Simulation summary

Within PBE+D3, a substitutional P impurity at the Se site (PSe) (site 3 of 4) in In<sub>3</sub>GaSe<sub>4</sub> [P3m1] (1 in every 16 substituted) (remark: doubtful: the moment doesn't fit the electron count, so bands are partly filled on this k-mesh) is found to have a calculated occupied-unoccupied gap of 0.000 eV.

A substitutional Ti impurity at the Zr site (TiZr) (6-fold site) in η-Zr<sub>4</sub>Ru<sub>2</sub>N (1 in every 16 substituted) was studied in DFT (r2SCAN), where its calculated occupied-unoccupied gap equals 0.000 eV.